Simulation summary

DFT-r2SCAN gives P bound to the Al vacancy in IrAl (space group Pm3̄m) (P with 8 Ir and 6 Al neighbors, incl. vacancy formation, μ_P from PH₃ with H₂ released, μ_Al from pure Al) (remark: not checked against measurements; the real crystal is probably full of vacancies, unlike this ideal one) an E_sol (no ZPE) of 3.98 eV and a ZPE-corrected solution energy of 3.77 eV. RPBE on rescaled r2SCAN geometries gives B bound to the Ti vacancy in titanium nitride (TiN) (space group Fm3̄m) (B–N coordination number 3, E_f(V_Ti) included, reference states: rhombohedral α-B and elemental Ti) (remark: not checked against measurements) an E_sol (no ZPE) of 3.97 eV. optB86b-vdW on r2SCAN geometries predicts that the point defect Auᵢ in ditantalum nitride (Ta₂N) (space group P3̄1m) (remark: not checked against measurements) has an impurity formation energy of Au with μ_Au = E_bulk(Au) of 7.08 eV. rev-vdW-DF2 on r2SCAN+rVV10 geometries predicts that one triplet O2 molecule in amorphous organosilicate dielectric (SiCOH) averaging 0.67 methyl groups per silicon atom (simulated as Si₂₇C₁₈O₄₅H₅₄) (at the minimum-energy site of one simulation cell, centre 2.36 Å from the closest atom of the guest-free glass, closest contact O···H = 2.52 Å) (remark: not checked against measurements; the glass is a bond-switching model; the search can miss sites where the gas takes an electron or reacts) has an E_sol (vs. free gas, < 0 if bound) of -0.13 eV. rev-vdW-DF2 on r2SCAN+rVV10 geometries gives one H2O molecule in amorphous-phase TiO₂ (at the minimum-energy site of one simulation cell, centre 2.39 Å from the closest atom of the guest-free glass, closest contact H···O = 1.56 Å) (remark: not checked against measurements; a learned potential made the glass; for the intact gas, which may also react with the glass) an E_sol (vs. free gas, < 0 if bound) of -0.58 eV. optB86b-vdW on r2SCAN geometries predicts that interstitial Au in Ti2N (space group P42/mnm) (remark: not checked against measurements) has an impurity formation energy of Au with μ_Au = E_bulk(Au) of 4.60 eV. rev-vdW-DF2 on r2SCAN+rVV10 geometries predicts that one H2O molecule in amorphous La2O3 (at one cell's lowest site, centred 2.45 Å from the nearest atom of the undisturbed glass, closest contact H to O 1.51 Å) (remark: not checked against measurements; a learned potential made the glass; bonds of the glass change; for the intact gas, which may also react with the glass; the energy may include a settling of the glass) has an E_sol (vs. free gas, < 0 if bound) of -0.78 eV. PBE0-D3(BJ) on r2SCAN+rVV10 geometries gives one triplet O2 molecule in amorphous-phase Al₂SiO₅ (at the minimum-energy site of one simulation cell, centre 2.49 Å from the closest atom of the guest-free glass, closest contact O···Al = 2.22 Å) (remark: not checked against measurements; a learned potential made the glass; the search can miss sites where the gas takes an electron or reacts) an E_sol (vs. free gas, < 0 if bound) of 0.25 eV. rev-vdW-DF2 on r2SCAN+rVV10 geometries gives one Ne atom in amorphous C₉₆H₅₄ (a-C:H, [H] = 36 at.%) (at the minimum-energy site of one simulation cell, centre 2.69 Å from the closest atom of the guest-free glass, closest contact Ne···H = 2.70 Å) (remark: not checked against measurements; the glass is a bond-switching model) an E_sol (vs. free gas, < 0 if bound) of -0.12 eV. PBE0-D3(BJ) on r2SCAN+rVV10 geometries predicts that one H2 molecule in amorphous hydrogenated silicon carbide (a-SiC:H) containing 42 at.% hydrogen (Si₄₀C₄₄H₆₀ model) (site of lowest insertion energy in one supercell, nearest atom of the unperturbed glass 2.37 Å from its center, tightest contact H–H 2.32 Å) (remark: not checked against measurements; the glass is a bond-switching model) has an E_sol (vs. free gas, < 0 if bound) of -0.13 eV. r2SCAN+rVV10 gives one CO2 molecule in organosilicate glass (SiCOH) with one methyl group to three Si (modelled as Si30C10O55H30) (at one cell's lowest site, centred 2.87 Å from the nearest atom of the undisturbed glass, closest contact O to H 2.83 Å) (remark: not checked against measurements; the glass is a bond-switching model) an E_sol (vs. free gas, < 0 if bound) of -0.43 eV and a change in zero-point energy on dissolution of 0.02 eV. PBEsol on r2SCAN geometries gives the point defect Pd_Al in nickel monoaluminide (NiAl) (space group Pm3̄m) (chemical potentials bounded by the elemental phases or spontaneous vacancy formation, competing compounds not considered) (remark: not checked against measurements) an E_sol(Pd), Ni-rich, μ_Pd = E_bulk(Pd) of -0.49 eV and an E_sol(Pd), Al-rich, μ_Pd = E_bulk(Pd) of 0.63 eV. rev-vdW-DF2 on r2SCAN+rVV10 geometries predicts that one He atom in amorphous-phase ZrO₂ (at the minimum-energy site of one simulation cell, centre 2.2 Å from the closest atom of the guest-free glass, closest contact He···O = 2.33 Å) (remark: not checked against measurements; a learned potential made the glass) has an E_sol (vs. free gas, < 0 if bound) of 0.38 eV. HSE06 on r2SCAN geometries gives an extra Cu atom in densified amorphous SiO2 (charge 0, mean over cells' lowest sites) (remark: not checked against measurements; the glass is a bond-switching model) a solution energy relative to an isolated Cu atom of 0.16 eV. rev-vdW-DF2 on r2SCAN+rVV10 geometries predicts that one HCl molecule in amorphous SiO₂ with one OH group per six Si atoms (Si₃₆O₇₅H₆ model) (at the minimum-energy site of one simulation cell, centre 2.79 Å from the closest atom of the guest-free glass, closest contact H···O = 1.69 Å) (remark: not checked against measurements; the glass is a bond-switching model) has an E_sol (vs. free gas, < 0 if bound) of -0.35 eV. PBEsol on r2SCAN geometries gives interstitial Ir in amorphous Ti₃₅Al₁₅N₅₀ (seeded in the largest open-volume sites and relaxed, site-averaged) (remark: not checked against measurements; a learned potential made the glass) an E_sol vs. bulk Ir of 0.79 eV. RPBE on r2SCAN geometries predicts that the point defect Wᵢ in molybdenum mononitride (MoN) (space group Pnma) (remark: not checked against measurements; the perfect host can distort, which makes this less sure; it pushes an atom of Mo off its site) has an impurity formation energy of W with μ_W = E_bulk(W) of 8.21 eV. DFT-r2SCAN gives silver on the nitrogen site in Ti<sub>2</sub>CN (space group I4<sub>1</sub>/amd) (an ordered alloy) (remark: not checked against measurements) an Ag impurity formation energy, referenced to bulk Ag and N₂ of 8.05 eV. PBEsol on r2SCAN geometries predicts that an extra aluminum atom in organosilicate glass (SiCOH) with one methyl group per three Si (total charge +2, E_F halfway between the band edges, sample mean over cells with the metal at each cell's lowest-energy site) (remark: not checked against measurements; the glass is a bond-switching model) has an E_sol vs. bulk Al of 3.31 eV and a solution energy relative to an isolated Al atom of -0.50 eV. RPBE on r2SCAN geometries predicts that the point defect Ni_Ti in titanium trialuminide (TiAl₃) (space group I4/mmm) (remark: not checked against measurements) has a dissolution energy of Ni with elemental bulk Ni and Ti as reference states of 1.13 eV. RPBE on rescaled r2SCAN geometries gives interstitial O in Ni2Si (space group Pnma) (most stable site, O next to 2 Si and 4 Ni, O taken from O2 gas) (remark: not checked against measurements) an E_sol (no ZPE) of 0.45 eV and an energy of solution corrected for zero-point vibrations using r2SCAN frequencies of 0.47 eV. PBEsol on r2SCAN geometries gives an extra Al atom in amorphous TiN (relaxed from the largest voids, mean over sites) (remark: not checked against measurements; a learned potential made the glass; the glass settled further at some sites) an E_sol vs. bulk Al of 0.26 eV. r2SCAN+rVV10 on rescaled r2SCAN geometries predicts that C bound to the Ni vacancy in trinickel silicide (Ni₃Si) (space group Pm3̄m) (C coordinated by 5 Ni, vacancy formation energy included, C from CH₄ releasing H₂, removed Ni referenced to elemental Ni) (remark: not checked against measurements) has an E_sol (no ZPE) of 3.92 eV and an energy of solution corrected for zero-point vibrations using r2SCAN frequencies of 3.39 eV. PBEsol on rescaled r2SCAN geometries predicts that N bound to a monovacancy in rhodium (Rh) (space group Fm3̄m) (nitrogen uptake from NH₃ with H₂ evolution, at a site bordered by 5 Rh, counting the cost of creating the vacancy) (remark: not checked against measurements) has an E_sol (no ZPE) of 3.94 eV and an energy of solution corrected for zero-point vibrations using r2SCAN frequencies of 3.52 eV. HSE06 on r2SCAN geometries predicts that an isolated In atom dissolved in bond-switching-generated amorphous SiO₂ of standard density (charge state 0, averaged over the lowest-energy site in each cell) (remark: not checked against measurements; the glass is a bond-switching model) has a solution energy relative to an isolated In atom of 0.01 eV. PBE0-D3(BJ) on r2SCAN+rVV10 geometries gives one Ar atom in organosilicate glass (SiCOH) with one methyl group to each Si (modelled as Si22C22O33H66) (at one cell's lowest site, centred 2.24 Å from the nearest atom of the undisturbed glass, closest contact Ar to H 2.85 Å) (remark: not checked against measurements; the glass is a bond-switching model) an E_sol (vs. free gas, < 0 if bound) of -0.16 eV. r2SCAN+rVV10 on r2SCAN geometries predicts that an extra Mg atom in amorphous SiO2 of low density (charge +1, Fermi level at mid-gap, mean over cells' lowest sites) (remark: not checked against measurements; the glass is a bond-switching model) has an E_sol vs. bulk Mg of 0.61 eV and a solution energy relative to an isolated Mg atom of -1.20 eV. PBEsol on r2SCAN geometries predicts that the point defect Mg_Ru in ruthenium aluminide (RuAl) (space group Pm3̄m) (chemical potentials bounded by the elemental phases or spontaneous vacancy formation, competing compounds not considered) (remark: not checked against measurements) has an E_sol(Mg), Ru-rich, μ_Mg = E_bulk(Mg) of 0.86 eV and an E_sol(Mg), Al-rich, μ_Mg = E_bulk(Mg) of -0.40 eV. PBEsol on r2SCAN geometries gives one Zn atom dissolved in the fluorosilicate dielectric (SiOF) with 7% F (total charge +2, E_F halfway between the band edges, sample mean over cells with the metal at each cell's lowest-energy site) (remark: not checked against measurements; the glass is a bond-switching model) an E_sol vs. bulk Zn of 3.21 eV and a solution energy relative to an isolated Zn atom of 1.63 eV. r2SCAN+rVV10 on r2SCAN geometries gives an isolated Zn atom dissolved in bond-switching-generated amorphous SiO₂ of standard density (charge state 0, averaged over the lowest-energy site in each cell) (remark: not checked against measurements; the glass is a bond-switching model) an E_sol vs. bulk Zn of 1.36 eV and a solution energy relative to an isolated Zn atom of -0.33 eV. r2SCAN+rVV10 on r2SCAN geometries gives interstitial Ni in amorphous Al₂O₃ (charge state 0, averaged over the lowest-energy site in each cell) (remark: not checked against measurements; a learned potential made the glass) an E_sol vs. bulk Ni of 2.38 eV and a solution energy relative to an isolated Ni atom of -2.47 eV. HSE06 on r2SCAN geometries predicts that an added molybdenum atom in amorphous SiO₂ with OH/Si = 1/6 (total charge +2, E_F halfway between the band edges, sample mean over cells with the metal at each cell's lowest-energy site) (remark: not checked against measurements; the glass is a bond-switching model; the glass settled further in some cells) has a solution energy relative to an isolated Mo atom of -1.69 eV.